DFT results

DFT-r2SCAN predicts that the (100) surface of Ti3Al2O (P4132) has a specific surface energy of 2.14 J/m2.

r2SCAN+rVV10 gives Mg2HgZnS4 (I-42m) a bulk modulus K of 65 GPa.

DFT-PBEsol predicts that Y10In3Bi3 (No. 189) has an average volume per atom of 28.2 Å³ per atom.

r2SCAN+U predicts that calcite-type FeBO3 has a crystallographic density D_x of 4.23 g cm⁻³ and an energy above the lowest-energy combination of other phases of -20 meV per atom. In the lab, FeBO3 (R-3c) shows a density of 4.28 g/cm³ (trigonal, 298 K, X-ray density).

DFT-r2SCAN gives LiNi4Si (Cmmm) a net magnetization of 0.00 Bohr magnetons per atom.

DFT-HSE06 gives K2LiVO4 (No. 12) a calculated band gap E_g of 5.65 eV.

DFT-HSE06 predicts that defect chalcopyrite ZnGa2Te4 has an a-axis lattice thermal conductivity at 300 K (BTE, HSE06) of 4.88 W/(m·K), a lattice thermal conductivity along the b axis at 300 K from the Boltzmann transport equation with HSE06 of 4.88 W/(m·K), a lattice thermal cond. κ_latt ∥ c (T = 300 K, HSE06, Boltzmann eq.) of 5.99 W/(m·K), a phonon mean free path at which the normalized cumulative κ_L reaches 0.5 (BTE with HSE06, T = 300 K) of 95.3 nm, a mean lattice contribution to the thermal conductivity at 300 K with all elements monoisotopic (Boltzmann equation, HSE06) of 5.37 W/(m·K) and a fraction of the scattering of heat-carrying phonons arising from four-phonon (4ph) processes in an HSE06 Boltzmann transport calculation at 300 K of 8.8 %.

TASK predicts that ordered Mg0.2Zn0.8Te (No. 82) has a calculated offset of the lowest direct gap above the band gap from the TASK meta-GGA of 0.00 eV.